DFT results

Within r2SCAN+rVV10, the (001) surface of Ba2Sr2Nb3O10 (I4/mmm) is found to have a γ_surf of 1.0 J/m^2.